Calculated properties

Compound & Symmetry & Case & Method & Remark & Result \\
\hline
Na$_2$Co(CO$_3$)$_2$ & No. 2 & - & r2SCAN+U & - & ΔE to next VB (same spin) 0.18 eV \\
YPd$_6$Si$_4$ & No. 187 & - & r²SCAN & - & K$_0$ 172 GPa \\
NaAg2OsCl8 & P2/m & - & r2SCAN+rVV10 & - & E$_{form}$ -0.9 eV/atom \\
Y$_8$AsP$_3$Te$_3$ & No. 166 & - & r2SCAN+rVV10 & - & Re(ε) at 633 nm 4.4; imaginary part of the dielectric constant at a wavelength of 633 nm 5.5 \\
HfNI & Pmmn & - & HSE06 & - & computed minimum direct band gap 2.62 eV; computed band-gap energy (incl. SOC) 2.51 eV; computed spin-orbit-corrected direct band-gap energy 2.51 eV \\
RePO$_5$ & No. 15 & - & r²SCAN & - & average Bader charge of Re 2.70 e; average Bader charge of P 3.91 e; average Bader charge of O -1.32 e \\
Rb3LiU3S8 & R-3m & - & r2SCAN+rVV10 shifted to the HSE06 gap & - & long-wavelength limit of the optical refractive index n$_∞$ 2.26; clamped-ion dielectric permittivity ε(∞) 5.13; optical constant n at 589 nm 2.64; long-wavelength birefringence 0.401; refractive-index anisotropy at 589 nm 0.836; optical absorption edge at 1 μm⁻¹ (direct transitions only) 2.40 eV \\
GdVB$_4$ & No. 55 & - & r²SCAN & - & abs(C$_Q$) for V 6.70 MHz; position of the highest-frequency peak in the vanadium NQR spectrum 1.31 MHz \\
ZrPt5Si & P4/mmm & - & r²SCAN & - & mean ε2 over 800–2500 nm (interband only, no Drude term) 16 \\
In3HfI7 & Cm & - & r2SCAN+rVV10 & - & E$_{form}$ -0.7 eV/atom \\
LaMgPt$_4$Ga$_2$ & No. 166 & - & r²SCAN & - & Drude plasma energy ħΩ_p 4.94 eV; rms Fermi velocity ⟨v_F²⟩^(1/2) 6.87 ×10⁵ m/s; ρλ 15.0 ×10⁻¹⁶ Ω m²; minimum unscreened plasma frequency 3.56 eV; largest intraband plasma frequency 5.50 eV; product of resistivity and electron mean free path along the most favourable axis 12.5 ×10⁻¹⁶ Ω m² \\
Pd$_2$CuP & No. 62 & - & r²SCAN & - & E$_{form}$ -0.4 eV/atom \\
La3Rh3Bi4 & I-43d & - & r2SCAN+rVV10 & - & E$_{form}$ -0.8 eV/atom \\
Y$_6$IrCu$_2$ & No. 71 & - & r²SCAN & - & hyperbolic bandwidth 0.00 eV; mean ε2 over 800–2500 nm (interband only, no Drude term) 33 \\
TlSmW2O8 & C2/c & - & r2SCAN shifted to the HSE06 gap & 4f levels left out & optical absorption edge at 1 μm⁻¹ (direct transitions only) 4.61 eV; computed absorption onset relative to the band gap 0.19 eV; optical absorption edge at 10 μm⁻¹ (direct transitions only) 4.82 eV; α$_{direct}$ at λ = 589 nm 0.00 per μm; ideal solar cell efficiency for a 0.5 μm thick absorber with direct absorption only 0.0 % \\
ScCrPt$_4$Ga$_2$ & No. 123 & - & r²SCAN & - & shear modulus 64.9 GPa; Young's modulus 174 GPa; Poisson ratio (ν) 0.34; mass per unit volume 13.9 g/cc; bulk modulus 186 GPa; universal anisotropy index A^U 1.2 \\
τ-Ti$_3$Co$_{20}$B$_6$ & - & - & r²SCAN & - & elastic constant C$_{11}$ 394 GPa; elastic constant C$_{12}$ 160 GPa; elastic constant C$_{44}$ 124 GPa \\
HfPtSi$_2$ & No. 63 & - & r²SCAN & - & unscreened Drude ħω_p 3.43 eV; minimum Drude plasma frequency over polarization directions 2.74 eV; lowest bulk plasmon energy 19.95 eV; solar absorptance of an opaque sample 43 %; visible light transmission (VLT) through a 10 nm film 23 %; hyperbolic bandwidth 0.00 eV \\
HfPdPtAu & I-4m2 & - & r²SCAN & metallic, and in good metals electrons carry most of the heat & κ$_{el}$ at 300 K from the Wiedemann–Franz relation 86 W/(m K); Pugh's ratio B/G 2.47; longitudinal elastic wave velocity (v$_l$) 4.31 km/s; transverse elastic wave velocity v$_t$ 2.21 km/s; average sound velocity 2.47 km/s; Debye characteristic temperature 289 K; minimum lattice thermal conductivity 0.75 W/(m K) \\
Ti$_5$BSb$_3$ & No. 193 & 121Sb Mössbauer resonance & r²SCAN & - & Sb isomer shift relative to InSb 1.79 mm/s; Sb quadrupole coupling constant 7.00 mm/s; antimony electric field gradient (V$_{zz}$) -16.0 ×10²¹ V/m²; (V$_{xx}$ − V$_{yy}$)/V$_{zz}$ at the Sb site 0.59 \\
La4AgSnO & Cmcm & - & r²SCAN & - & Drude plasma energy ħΩ_p 1.67 eV; rms Fermi velocity ⟨v_F²⟩^(1/2) 2.59 ×10⁵ m/s; ρλ 47.3 ×10⁻¹⁶ Ω m²; minimum unscreened plasma frequency 1.55 eV; largest intraband plasma frequency 1.87 eV; product of resistivity and electron mean free path along the most favourable axis 37.4 ×10⁻¹⁶ Ω m² \\
MnRuRh$_4$ & No. 123 & - & r²SCAN & - & manganese electric field gradient (V$_{zz}$) -1.35 ×10²¹ V/m²; (V$_{xx}$ − V$_{yy}$)/V$_{zz}$ at the Mn site 0.00; abs(C$_Q$) for Mn 10.7 MHz; position of the highest-frequency peak in the manganese NQR spectrum 3.22 MHz; ruthenium electric field gradient (V$_{zz}$) -1.21 ×10²¹ V/m²; (V$_{xx}$ − V$_{yy}$)/V$_{zz}$ at the Ru site 0.00 \\
MnO$_{4}$W & C2/c & - & r2SCAN+U+rVV10 shifted to the HSE06 gap & - & optical absorption edge at 1 μm⁻¹ (direct transitions only) 3.68 eV; computed absorption onset relative to the band gap 0.35 eV; optical absorption edge at 10 μm⁻¹ (direct transitions only) 4.01 eV; α$_{direct}$ at λ = 589 nm 0.00 per μm; ideal solar cell efficiency for a 0.5 μm thick absorber with direct absorption only 0.8 % \\
Y$_6$C$_2$Se$_3$S & No. 12 & - & r²SCAN & - & electronic density of states at the Fermi level N(E$_F$) 0.33 per eV per atom \\
Pt14AuIn & Amm2 & - & r²SCAN & - & platinum 5d occupation number per atom 9.0; occupied Pt 5d band centre relative to E$_F$ -3.23 eV; gold 5d occupation number per atom 9.6; occupied Au 5d band centre relative to E$_F$ -4.70 eV; indium 5s occupation number per atom 1.1; occupied In 5s band centre relative to E$_F$ -7.26 eV \\
ilmenite-type ZnMnO$_3$ & - & - & r2SCAN+U & - & m$_n$* parallel to the (001) plane 2.8 m_e; c-axis electron effective mass 1.7 m_e \\
HgTi2Br6 & C2/m & - & r2SCAN+U+rVV10 shifted to the HSE06 gap & - & long-wavelength limit of the optical refractive index n$_∞$ 2.01; clamped-ion dielectric permittivity ε(∞) 4.04; optical constant n at 589 nm 2.26; long-wavelength birefringence 0.143; refractive-index anisotropy at 589 nm 0.357; optical absorption edge at 1 μm⁻¹ (direct transitions only) 2.20 eV \\
K$_2$Np$_3$TiO$_{12}$ & No. 166 & - & r²SCAN & - & density of states effective mass for electrons 4.6 m_e; effective conduction band density of states (300 K) 2.5e+20 cm⁻³; spacing of the two lowest conduction bands in the spin channel of the CBM 0.00 eV; effective hole mass for density of states calculations 23 m_e; valence-band effective DOS at 300 K 2.7e+21 cm⁻³; ΔE to next VB (same spin) 0.00 eV \\
Y$_2$Ga$_5$Al & No. 139 & - & r²SCAN & - & electronic density of states at the Fermi level N(E$_F$) 0.43 per eV per atom \\
SeF & No. 1 & - & r2SCAN with spin–orbit coupling & - & valence-band spin splitting Δ$_v$ 180 meV; conduction-band spin splitting 9 meV; spin-splitting parameter α of the conduction band 0.15 eV Å \\
RbSrIrH6 & F-43m & - & r2SCAN shifted to the HSE06 gap & - & optical absorption edge at 10 μm⁻¹ (direct transitions only) 5.37 eV; α$_{direct}$ at λ = 589 nm 0.00 per μm; ideal solar cell efficiency for a 0.5 μm thick absorber with direct absorption only 0.0 % \\
Rb$_3$Ac$_2$BiSe$_6$ & No. 12 & - & r2SCAN shifted to the HSE06 gap with spin–orbit coupling & - & optical absorption edge at 1 μm⁻¹ (direct transitions only) 2.78 eV; computed absorption onset relative to the band gap 0.02 eV; optical absorption edge at 10 μm⁻¹ (direct transitions only) 2.78 eV; α$_{direct}$ at λ = 589 nm 0.00 per μm; ideal solar cell efficiency for a 0.5 μm thick absorber with direct absorption only 7.4 % \\